| compound | space group | case | method | remark | energy relative to the unstrained cell [meV/atom] |
|---|---|---|---|---|---|
| ordered Ga0.75Al0.25P0.5As0.5 | Amm2, no. 38 | uniaxial [010] strain of -2.4% | DFT (r2SCAN) | doubtful: it includes the strain energy of another functional's geometry | 2.050 |